DFT results

compound  symmetry  case  functional  average outward displacement of the defect's nearest neighbors [angstrom]  maximum host-atom displacement Δr<sub>max</sub> [angstrom]
Ge<sub>2</sub>Sb<sub>2</sub>Te<sub>5</sub>  Cm  neutral Ge vacancy defect (Vac<sub>Ge</sub>) (site 1 of 2), calculated in a cell of 36 atoms  DFT-PBE  -0.019  0.375
InN  F-43m  neutral In vacancy defect (Vac<sub>In</sub>), calculated in a cell of 32 atoms  DFT-PBEsol  0.235  0.235
CdHgS<sub>3</sub>Zn  P3m1  neutral Hg on the Zn site (Hg<sub>Zn</sub>), +2% biaxial strain in the (0001) plane of the ordered structure, 24-atom supercell  DFT-PBE  0.161  0.175
FeH<sub>8</sub>Mg<sub>2</sub>Sr  P-3m1  neutral Fe on the Mg site (Fe<sub>Mg</sub>), calculated in a cell of 36 atoms  DFT-PBE  -0.182  0.182